Calculated properties

| crystal | space group | method | 450 nm reflectance [%] | 550 nm reflectance [%] | 633 nm reflectance [%] | 650 nm reflectance [%] |
|---|---|---|---|---|---|---|
| SrAu2Ga | Pnma | r2SCAN | 56 | 55 | 57 | 58 |
| BaAg2Bi2 | P4/nmm | r2SCAN+rVV10 | 48 | 45 | 41 | 41 |
| ZrTi5Zn4 | P4/mmm | r2SCAN | 55 | 55 | 57 | 58 |
| Ca4Zr3TaN8 | R-3m | r2SCAN | 31 | 23 | 17 | 16 |
| Hf2Ni3CuIn2 | P3m1 | r2SCAN | 47 | 46 | 40 | 39 |
| Sr2MgPt4Sb3 | P-4m2 | r2SCAN | 42 | 50 | 48 | 49 |
| CaLaCuGe | F-43m | r2SCAN | 61 | 52 | 43 | 44 |
| Ag4Zn8In | Pmm2 | r2SCAN | 72 | 70 | 71 | 72 |
| Fe2Ga | P-62m | r2SCAN | 53 | 54 | 56 | 57 |
| CaZn2GaAl | I-4m2 | r2SCAN | 53 | 62 | 54 | 53 |
| Nb2Zn2Al | Cmmm | r2SCAN | 53 | 54 | 55 | 55 |
| L12 Fe3Ga | - | r2SCAN | 57 | 65 | 72 | 72 |
| SrSn2As2 | R-3m | r2SCAN+rVV10 | 54 | 45 | 45 | 45 |
| Sc2Zn | Pnma | r2SCAN | 51 | 49 | 53 | 55 |
| Y3Ag4Zn4 | Immm | r2SCAN | 51 | 68 | 70 | 71 |
| Nb5Ru10AlB4 | P4/m | r2SCAN | 56 | 56 | 56 | 56 |